| crystal | space group | case | method | remark | result |
|---|---|---|---|---|---|
| niobium sulfide (Nb2S5) | I4/mmm, No. 139 | - | PBE | - | S-wave velocity of the polycrystalline material 2.733 km s⁻¹; θ_D from the mean sound velocity 280.9 K |
| YAlSe3 | R32 | -2% biaxial strain in the (0001) plane | PBE0@PBE | - | theoretical lowest direct bandgap 2.764 eV |
| Cd2SnMgO4 | P4mm | - | HSE03 | - | theoretical lowest direct bandgap 1.492 eV |
| Hg3SeTe2 | P3m1, No. 156 | in the Cd3SeTe2 lattice | PET-OMAD-S (machine-learned potential) | - | elastic stiffness constant C44 9.69 GPa; ν (Hill average) 0.387; longitudinal acoustic velocity (polycrystalline average) 2.756 km s⁻¹; S-wave velocity of the polycrystalline material 1.183 km s⁻¹; θ_D from the mean sound velocity 125.2 K |
| Ge2Si3C3Sn2 | R3m, No. 160 | +2% biaxial strain parallel to (0001) | LDA | - | atomic volume 17 Å³ per atom |
| Sc5GaN6 | P4/mmm | -1% biaxial strain in the (001) plane | PBEsol | - | E_strained − E_unstrained 3.191 meV atom⁻¹; average of the two in-plane principal stresses (tension taken as positive) -4.610 GPa |
| ordered Zr0.5Ti0.5Si | P2_1/m, No. 11 | +1.6% biaxial strain parallel to (001) | PBE | - | d_max from Si to its first coordination shell 2.888 angstrom; strain along the (001) plane normal -1.293 % |
| ordered Sc0.5Al0.5BN2 | P3m1, No. 156 | - | rev-vdW-DF2 | - | formation energy per atom -0.7 eV atom⁻¹ |
| Ga6AlN7 | C2/m | +1% biaxial strain in the (100) plane | GFN1-xTB (tight binding) | doubtful: it relaxed to a cell whose proportions differ from the given one's by over 8% | atomic volume 12 Å³ per atom |
| lead zirconium oxide (PbZrO3) | Amm2, No. 38 | -2% biaxial strain parallel to (001) | vdW-DF | - | conduction-band effective mass 0.38 m_0 |
| Cd3SSe2 | Cm, No. 8 | - | r2SCAN | - | atomic volume 28 Å³ per atom |
| Al3B5N8 | P3m1, No. 156 | at 2 GPa | r²SCAN+D4 | - | DOS within ~0.4 eV of E_F 0.165 states/eV per atom |